DFT results

(2×2)-O/Ru(0001) (0.25 ML, hcp hollow), surface Ru atom (bonded to 9 Ru, and to Cl of the adsorbate; 1.2 Å below the adsorbate-free surface's top heavy atom) beside intact adsorbed SiCl2, coverage 0.99 × 10¹⁴ cm⁻² / RPBE ΔSCF on r2SCAN+rVV10 geometries (remark: its lab check passed, but had no case like this; a bond of the surface opens) / Ru 3d5/2 core-level binding energy (CLBE, Fermi-level reference, aligned to one measured peak) 279.70 eV / XPS chemical shift of Ru 3d5/2 from the substrate component -0.29 eV